Calculated properties

rev-vdW-DF2 predicts that the band of the twist of CH2 bonded to two C (mixed with the rock of CH3 bonded to C; one mode per cell) at the reacting site before the step O-Ru(EtCp)* + N2H4 → O-Ru(NHNH2)* + EtCpH (earlier: Ru(EtCp)(dmpd) binds at O-H and loses dmpd as Hdmpd; dmpd = 2,4-dimethylpentadienyl) on SiO2(101) (α-cristobalite, 4.9 single silanols/nm²) (1.6 nm² per periodic cell) (remark: not checked against measurements) has an IR intensity per cell from the dynamic dipole normal to the surface of 0.0 km/mol.
DFT (PBEsol) predicts that the band of the antisymmetric deformation of CH3 bonded to C (mixed with the antisymmetric deformation of CH3 bonded to N; scissor of CH2 bonded to C and N; 8 modes per cell) at the reacting site after the step Hf(NEtMe)4 → Hf(NEtMe)3* + NEtMe* on p(2×2) buckled-dimer reconstruction of clean Si(100) (1.2 nm² per periodic cell) (remark: not checked against measurements; the product may have lower forms) has an IR intensity per cell from the dynamic dipole normal to the surface of 2.7 km/mol.